KSrCoH6 (space group F-43m) was studied in r2SCAN meta-GGA, where its field gradient Vzz (K) equals 0.00 ×10²¹ V/m², its field gradient Vzz (Sr) equals 0.00 ×10²¹ V/m², its field gradient Vzz (Co) equals 0.00 ×10²¹ V/m², its field gradient Vzz (H) equals 0.97 ×10²¹ V/m², its field gradient's asymmetry (H) equals 0.10 and its quadrupole coupling size (H) equals 0.067 MHz.
cubic Ba$_{2}$YMnO$_{6}$ (space group Fm$\bar{3}$m) was studied in r²SCAN+U, where its magnetic moment equals 0.40 μB per atom.
Mg2TiGeN4 (space group Pmn21) was studied in r²SCAN shifted to the HSE06 gap, where its refractive index at long wavelengths equals 2.25, its electronic permittivity equals 5.04, its refractive index at 589 nm equals 2.32, its birefringence at long wavelengths equals 0.080, its birefringence at 589 nm equals 0.094 and its Abbe number equals 23.
L12 LuAl$_{3}$ was studied in r2SCAN meta-GGA, where its absorption of a small sphere in water (400 to 700 nm) equals 8.9 μm²/μm³ and its absorption of a small sphere in water (700 to 1350 nm) equals 5.5 μm²/μm³.
orthorhombic Pt$_{2}$Cu$_{5}$B (space group Pbam) was studied in r2SCAN meta-GGA, where its electrons per atom (filled shells, Pt 5d) equals 9.0, its band centre from the Fermi level (filled shells, Pt 5d) equals -4.38 eV, its electrons per atom (filled shells, Cu 3d) equals 9.8, its band centre from the Fermi level (filled shells, Cu 3d) equals -2.91 eV, its electrons per atom (filled shells, B 2p) equals 2.6 and its band centre from the Fermi level (filled shells, B 2p) equals -5.50 eV.
Within r2SCAN meta-GGA, NaLi2PSe4 (space group I-42m) is found to have a hole mass (in the ab plane) of 2.2 m_e and a hole mass (along c) of 1.3 m_e.
Within r2SCAN meta-GGA, cubic ScNiRhIn (space group F$\bar{4}$3m) is found to have a mean Bader charge (Sc) of 1.57 e, a mean Bader charge (Ni) of -0.57 e, a mean Bader charge (Rh) of -1.23 e and a mean Bader charge (In) of 0.23 e.
PbAc3Ga5O14 (space group P321) was studied in r2SCAN meta-GGA, where its electron density of states mass equals 0.47 m_e, its effective density of conduction states at 300 K equals 8e+18 per cm³, its distance to the next conduction band equals 2.33 eV, its hole mass equals 3.9 m_e, its hole density of states mass equals 5.9 m_e and its effective density of valence states at 300 K equals 3.6e+20 per cm³.
Within r2SCAN meta-GGA, Sc2Au2Zn3 (space group C2/m) is found to have an elastic constant (C44) of 62.1 GPa, an elastic constant (C55) of 42.3 GPa, an elastic constant (C66) of 44.3 GPa, an elastic constant (C15) of -1.4 GPa, an elastic constant (C25) of -0.3 GPa and an elastic constant (C35) of 12.0 GPa.
CsKCdH4 (space group Cmcm) was studied in r²SCAN + spin-orbit coupling, where its valence spin splitting equals 0.00 meV, its valence spin splitting coefficient α equals 0.00 eV Å, its conduction spin splitting equals 0.00 meV and its conduction spin splitting coefficient α equals 0.00 eV Å.
monoclinic AgSnSbTe$_{3}$ (space group P2$_{1}$/m) was studied in r²SCAN+rVV10, where its electron density of states mass equals 1.4 m_e, its effective density of conduction states at 300 K equals 4.2e+19 per cm³, its distance to the next conduction band equals 0.00 eV, its hole mass equals 0.29 m_e, its hole density of states mass equals 1.0 m_e and its effective density of valence states at 300 K equals 2.7e+19 per cm³.
Within r2SCAN meta-GGA, orthorhombic Hf$_{3}$CuO (space group Cmcm) is found to have a theoretical band gap of 0.00 eV.